Calculated properties

formula & system & method & remark & binding energy (positive if bound) relative to interstitial F 6.0 Å into the amorphous HfO2 (Fermi level at the VBM of Si) [eV] & binding energy (positive if bound) relative to interstitial F 6.0 Å into the amorphous HfO2 (Fermi level at mid-gap of Si) [eV] & binding energy (positive if bound) relative to interstitial F 6.0 Å into the amorphous HfO2 (Fermi level at the CBM of Si) [eV] \\
\hline
vacant O site with F introduced at the defect near the boundary between HfO2 and (001)-oriented Si & 0.3 Å into the amorphous HfO2 from interface 1, the upper (001) face of Si against HfO2 & HSE06 & one site in one model; the defect moves or rebonds away from this site; a nearby site is lower; not checked against measurements & 2.17 & 1.05 & -0.08 \\